HfTa4W5 in P4/mmm by PET-OMat-S (machine-learned potential) -> bulk modulus B 217 GPa
Cu2EuNi in R3m by PET-OMat-S (machine-learned potential) -> bulk modulus B 64 GPa